Computed values

rock salt PbSe in Fm-3m, Ti interstitial (Ti_i); HSE06 hybrid DFT (remark: this charge state isn't settled); distance between Ti and its nearest neighbor Se in the +4 charge state 2.41 Å; distance between Ti and its nearest neighbor Se in the +3 charge state 2.51 Å; distance between Ti and its nearest neighbor Se in the +2 charge state 2.64 Å